Compound & Symmetry & Functional & Result \\
\hline
Ca4V2O9 & P-1 & r2SCAN+U & density 2.95 g/cm³; energy above competing phases 49 meV/atom \\
Ag1 Ge1 Na1 S3 & Cc & r2SCAN+rVV10 & density 3.80 g/cm³; cohesive energy 3.57 eV/atom \\
Bi4MgS7 & Cm & r2SCAN+rVV10 & density 6.04 g/cm³; energy above competing phases 69 meV/atom; cohesive energy 3.39 eV/atom \\
LiV3O8 & P21/m & r2SCAN & density 3.54 g/cm³; energy above competing phases -12 meV/atom; cohesive energy 5.68 eV/atom \\